Calculations on the (11-21) surface of Mn2Os3Si (P-62m) with r2SCAN yield a surface energy of 2.47 J m-2.
With r²SCAN+rVV10, we obtain for the (2 1 1) face of triclinic HfGe₈Si₃Se₂₄ (P1, no. 1) a surface energy of 0.55 J m-2.